Calculated properties

DFT (PBEsol) run on La₂Sb(100) surface [I4/mmm], 4.6 Å thick layer finished: γ_surf = 0.9 J/m^2
r2SCAN+D4 run on AgSr₅O₆(010) surface [C2/m], 5.3 Å thick layer finished: γ_surf = 1.5 J/m^2
r2SCAN+SOC run on Cu₅Rh(101̄0) surface [R32], 3.8 Å thick layer (remark: doubtful: it includes the strain energy of another functional's geometry) finished: γ_surf = 2.0 J/m^2
HISS run on Sc₆S₅(110) surface [C2/m], 15.5 Å thick layer (remark: doubtful: it includes the strain energy of another functional's geometry) finished: γ_surf = 1.2 J/m^2
vdW-DF-C09 run on lanthanum cobalt oxyphosphide (LaCoPO) [P4/nmm], (100)-oriented surface, 5.8 Å thick layer (remark: doubtful: it includes the strain energy of another functional's geometry) finished: γ_surf = 1.6 J/m^2
MACE-MPA-0 (machine-learned potential) run on Sn₂GaAu₂(010) surface [Cmc2₁], 13.0 Å thick layer finished: γ_surf = 0.4 J/m^2
DFT (PBEsol) run on Ga₂FeY₈(110) surface [C2/m], 4.8 Å thick layer finished: γ_surf = 1.0 J/m^2
hybrid DFT (HSE06) run on WV2O6 [P42/mnm], (100) surface, 7.0 Å film (remark: doubtful: it includes the strain energy of another functional's geometry) finished: γ_surf = 1.2 J/m^2
DFT (r2SCAN) run on ordered Hg₀.₂₅Zn₀.₇₅S(112̄0) surface [P3m1], 9.6 Å thick layer finished: γ_surf = 0.4 J/m^2
DFT (LDA) run on Zn₄AgAu₅(110) surface [P4/mmm], 6.4 Å thick layer (remark: doubtful: it includes the strain energy of another functional's geometry) finished: γ_surf = 1.6 J/m^2
DFT (r2SCAN) run on AlAu₅Pd₆(001) surface [Immm], 6.2 Å thick layer finished: γ_surf = 1.3 J/m^2
HSE12s run on WZrBaN₄(110) surface [P2₁/m], 8.0 Å thick layer (remark: doubtful: it includes the strain energy of another functional's geometry) finished: γ_surf = 0.8 J/m^2
r2SCAN+SOC run on Cu₂ScY(110) surface [P4/mmm], 7.0 Å thick layer (remark: doubtful: it includes the strain energy of another functional's geometry) finished: γ_surf = 1.3 J/m^2
DFT (LDA) run on AlZrMg(101̄0) surface [P6̄2m], 13.6 Å thick layer (remark: doubtful: it includes the strain energy of another functional's geometry) finished: γ_surf = 1.7 J/m^2
r2SCAN+D4 run on silver indium sulfide (AgInS₂) [Pmn2₁], (100)-oriented surface, 4.1 Å thick layer finished: γ_surf = 0.4 J/m^2
hybrid DFT (HSE06) run on Mg2ZrTi [P4mm], (110) surface, 8.4 Å film (remark: doubtful: it includes the strain energy of another functional's geometry) finished: γ_surf = 1.4 J/m^2
hybrid DFT (HSE06) run on MgH₂OCl₂(001) surface [Pnma], 16.9 Å thick layer finished: γ_surf = 0.9 J/m^2
DFT (r2SCAN) run on GaAg₂CaS₄(100) surface [I4̄2m], 13.6 Å thick layer finished: γ_surf = 0.4 J/m^2
DFT (r2SCAN) run on Fe₂GdB₂(101) surface [I4/mmm], 13.4 Å thick layer finished: γ_surf = 2.1 J/m^2
DFT (r2SCAN) run on Ru₂MoHf₃(110) surface [P4/mmm], 6.8 Å thick layer finished: γ_surf = 2.5 J/m^2
hybrid DFT (HSE06) run on ZnCu₃Ca₂(101̄0) surface [P6₃/mmc], 9.2 Å thick layer (remark: doubtful: it includes the strain energy of another functional's geometry) finished: γ_surf = 0.6 J/m^2
MACE-MPA-0 (machine-learned potential) run on InNbO4 [P2/c], (010) surface, 5.8 Å film finished: γ_surf = 0.7 J/m^2
hybrid DFT (HSE06) run on PtB [P-3m1], (11-20) surface, 6.1 Å film (remark: doubtful: it includes the strain energy of another functional's geometry) finished: γ_surf = 1.9 J/m^2
DFT (r2SCAN) run on ZnBe₃O₄(100) surface [I4̄2m], 6.0 Å thick layer finished: γ_surf = 3.2 J/m^2
r2SCAN+D3(BJ)-ATM run on ilmenite-type zinc metatitanate(101̄1) surface [R3̄], 16.7 Å thick layer finished: γ_surf = 1.5 J/m^2
mBEEF run on Cr₂GdSi₂(100) surface [I4/mmm], 5.7 Å thick layer (remark: doubtful: it includes the strain energy of another functional's geometry) finished: γ_surf = 1.3 J/m^2
DFT (LDA) run on ordered Ba₀.₅Ca₀.₅Te₂(100) surface [P4/nbm], 13.8 Å thick layer (remark: doubtful: it includes the strain energy of another functional's geometry) finished: γ_surf = 0.6 J/m^2
DFT (PBEsol) run on CrV₈(101) surface [I4/mmm], 11.1 Å thick layer finished: γ_surf = 3.0 J/m^2
DFT (PBEsol) run on GaCoMo(110) surface [F4̄3m], 11.8 Å thick layer finished: γ_surf = 2.8 J/m^2
DFT (r2SCAN) run on Sn₄AuNi₂(112̄0) surface [R3̄m], 10.5 Å thick layer finished: γ_surf = 0.9 J/m^2
hybrid DFT (HSE06) run on CuAgYLa(110) surface [F4̄3m], 10.2 Å thick layer (remark: doubtful: it includes the strain energy of another functional's geometry) finished: γ_surf = 0.9 J/m^2
mBEEF run on InPt₄(100) surface [I4/m], 12.5 Å thick layer (remark: doubtful: it includes the strain energy of another functional's geometry) finished: γ_surf = 1.5 J/m^2